Calculated properties

SiO$_2$/GaN system (polar GaN orientations), Ga atom (bonded to 3 N at 1.96 to 2.00 Å; 0.0 Å from the defect's centre; 0.7 Å into the GaN from the interface at the Ga face (0001) of GaN) at a Ga dangling bond (backed by three N) (charge 0; spin moment 1 μB; 0.7 Å into the GaN from the interface at the Ga face (0001) of GaN) in a stack; PBEsol ΔSCF on HSE06 geometries (remark: atoms' shifts narrowly missed their lab check; one small model of the interface); initial-state component of the Ga 2p CLS vs. the same atom in the defect-free cell: 0.34 eV; final-state component of the Ga 2p CLS vs. the same atom in the defect-free cell: -0.22 eV